First-principles data

crystal	symmetry	case	functional	remark	lowest principal value of the saddle's elastic dipole less the ground state's orientation average (positive if it expands the crystal) [eV]	middle principal value of the saddle's elastic dipole less the ground state's orientation average (positive if it expands the crystal) [eV]	highest principal value of the saddle's elastic dipole less the ground state's orientation average (positive if it expands the crystal) [eV]
fcc Au	-	diffusion of Au-site Zn via Au vacancies, path: the lowest for long-range travel	RPBE	a rival form or path lies close; the same calculation in PBEsol missed its lab check	0.9	1.0	4.0
CaF2	Fm-3m	Cr migration by the interstitial mechanism, path: the lowest for long-range travel, charge +3	PBEsol	the supercell may bias an open shell's anisotropy; not checked against measurements	-1.9	2.0	10.1
anatase (TiO₂)	-	N hopping between interstitial positions, path: the lowest for long-range travel within one plane, charge -1	r2SCAN	not checked against measurements	-4.7	-1.1	3.3
rhombohedral perovskite AlLaO₃	-	Ar hopping between interstitial positions, path: the lowest for long-range travel, charge 0	r2SCAN	rough, as the host's stress is far from linear; a rival form or path lies close; not checked against measurements	-6.3	1.5	18.7